Calculated properties

We ran DFT-r2SCAN on BaCaSi (space group #129) (at 600 K) and found that its lattice contribution to the thermal conductivity is 1.1 W/(m·K), its lattice thermal conductivity κ_pure of isotopically pure material is 1.1 W/(m·K), its phonon thermal conductivity κ_ph in grains of size 100 nm is 0.96 W/(m·K), its lattice thermal diffusivity α_L is 0.92 mm²/s, its C_V per unit volume is 1.21 MJ/(m³ K) and its heat-capacity-weighted anharmonic linewidth (% of frequency) is 4.5.

We ran DFT-r2SCAN on Ga2GeO5 (space group #58) (at 300 K) and found that its lattice contribution to the thermal conductivity is 3.1 W/(m·K), its lattice thermal conductivity κ_pure of isotopically pure material is 3.2 W/(m·K), its phonon thermal conductivity κ_ph in grains of size 100 nm is 2.6 W/(m·K), its lattice thermal diffusivity α_L is 1.3 mm²/s, its C_V per unit volume is 2.43 MJ/(m³ K) and its heat-capacity-weighted anharmonic linewidth (% of frequency) is 3.1.

When LiSrBi (space group Pnma) (at 300 K) is calculated with r2SCAN+rVV10, the lattice contribution to the thermal conductivity is 2.6 W/(m·K), the lattice thermal conductivity κ_pure of isotopically pure material is 2.7 W/(m·K), the phonon thermal conductivity κ_ph in grains of size 100 nm is 1.9 W/(m·K), the lattice thermal diffusivity α_L is 1.9 mm²/s, the C_V per unit volume is 1.37 MJ/(m³ K) and the heat-capacity-weighted anharmonic linewidth (% of frequency) is 2.1.

When HgCdTeSe (space group #160) (at 300 K) is calculated with r2SCAN+rVV10, the lattice thermal conductivity along the a axis is 1.0 W/(m·K), the κ_L along b is 1.0 W/(m·K) and the κ_lat (c axis) is 0.70 W/(m·K).

When LaZnPO (space group #129) (at 600 K) is calculated with DFT-r2SCAN, the lattice thermal conductivity along the a axis is 4.8 W/(m·K), the κ_L along b is 4.8 W/(m·K) and the κ_lat (c axis) is 1.8 W/(m·K).

We ran r2SCAN+rVV10 on Zr2SeS3 (space group Pmn21) (at 300 K) and found that its lattice contribution to the thermal conductivity is 7.4 W/(m·K), its lattice thermal conductivity κ_pure of isotopically pure material is 7.5 W/(m·K), its phonon thermal conductivity κ_ph in grains of size 100 nm is 4.2 W/(m·K), its lattice thermal diffusivity α_L is 4.7 mm²/s, its C_V per unit volume is 1.59 MJ/(m³ K) and its heat-capacity-weighted anharmonic linewidth (% of frequency) is 3.8.

When K2Zr(BO3)2 (space group #166) (at 600 K) is calculated with DFT-r2SCAN, the lattice thermal conductivity along the a axis is 2.5 W/(m·K), the κ_L along b is 2.5 W/(m·K) and the κ_lat (c axis) is 1.1 W/(m·K).

When Rb3K5H8 (space group #166) (at 300 K) is calculated with DFT-r2SCAN, the lattice contribution to the thermal conductivity is 2.1 W/(m·K), the lattice thermal conductivity κ_pure of isotopically pure material is 2.1 W/(m·K), the phonon thermal conductivity κ_ph in grains of size 100 nm is 1.6 W/(m·K), the lattice thermal diffusivity α_L is 1.6 mm²/s, the C_V per unit volume is 1.30 MJ/(m³ K) and the heat-capacity-weighted anharmonic linewidth (% of frequency) is 7.3.